Calculated properties

crystal	space group	case	theory	remark	result
ZrPb	Cmcm	-	r2SCAN	doubtful	average Fermi velocity 3.342 10⁵ m/s
MgScPdSn	F-43m, no. 216	-	AM05	doubtful	average Fermi velocity 5.904 10⁵ m/s
Sc2GaAl	Fm-3m	-	MS-B86bl	doubtful	average Fermi velocity 3.671 10⁵ m/s
ScAgZnAl	F-43m, no. 216	(001) biaxial strain, ε_∥ = +3%, ε_⊥ = 0	HSE06	-	average Fermi velocity 8.662 10⁵ m/s; strain energy 17.37 meV per atom; average of the two in-plane principal stresses (tension taken as positive) 4.952 GPa
BaCu3	R-3m, no. 166	at the lattice parameters of BaPt3	r2SCAN	doubtful	average Fermi velocity 5.810 10⁵ m/s
LuCoC2	Amm2, no. 38	-	r2SCAN	doubtful	average Fermi velocity 2.512 10⁵ m/s
Y2IrIn	P4/mmm, no. 123	-	AM05	doubtful	average Fermi velocity 3.414 10⁵ m/s
ZrPdAuSn	F-43m, no. 216	at the lattice parameters of ZrPdCuSn	r2SCAN	doubtful	average Fermi velocity 7.246 10⁵ m/s
1T-palladium diselenide	P-3m1, no. 164	at 5 GPa	r2SCAN	doubtful	average Fermi velocity 5.809 10⁵ m/s
AuSnAs	P3m1, no. 156	-	r2SCAN+SOC	doubtful	average Fermi velocity 9.466 10⁵ m/s
Cu2In	R3m, no. 160	at the lattice parameters of Ag2In	r2SCAN+D3(BJ)-ATM	doubtful	average Fermi velocity 9.356 10⁵ m/s
WRuNi2	P4/mmm, no. 123	-	MS-B86bl	doubtful	average Fermi velocity 2.672 10⁵ m/s
SrCu	R-3m, no. 166	-	MS1	doubtful	average Fermi velocity 4.690 10⁵ m/s
AgAuIn2	P4/mmm, no. 123	at 10 GPa	HSE06	doubtful	average Fermi velocity 11.53 10⁵ m/s
Hf2NbIn	P4/mmm, no. 123	-	vdW-DF-cx	doubtful	average Fermi velocity 3.774 10⁵ m/s
WFe2Ni	P4/mmm	at 7.5 GPa	PBEsol	-	average Fermi velocity 2.750 10⁵ m/s; largest atomic spin magnetic moment 0.000 μ_B